Simulation summary

crystal  system  method  remark  solution energy (taking up fluorite CeO2 and giving off monoclinic HfO2) [eV per Ce]  change on doping in the vacuum-level step (face near the dopants minus far face) [eV]
a free-standing (101) film of 6 cation layers cut from tetragonal (P42/nmc) Hf0.5Zr0.5O2  indexed on a 3.6 × 3.6 × 5.2 Å cell, Hf and Zr in alternate planes, bare, doped with 1 Ce for Hf per 45 Å² cell, dopants in the outermost cation layer  r2SCAN on r2SCAN+rVV10 geometries  not checked against measurements  -0.829  -0.37